In₂AlP₂Sb (I4̄m2) (+0.75% biaxial strain in the (001) plane) was studied in PET-MAD-S 1.6 (machine-learned potential), where its lowest optical phonon at the zone centre (negative if imaginary) equals 49.23 cm⁻¹.
MgPbSe₂ (R3̄m) was studied in MACE-MPA-0 (machine-learned potential), where its lowest optical phonon at the zone centre (negative if imaginary) equals 56.44 cm⁻¹.
HfTeF₂ (P4/mmm) (+2% biaxial strain in the (001) plane, other dimensions held) was studied in PET-MAD-S 1.6 (machine-learned potential), where its lowest optical phonon at the zone centre (negative if imaginary) equals 38.78 cm⁻¹.
Pb2MgS2Se (P-3m1) (+3% biaxial strain in the (0001) plane) was studied in rev-vdW-DF2 (remark: doubtful), where its lowest optical phonon at the zone centre (negative if imaginary) equals -254.3 cm⁻¹.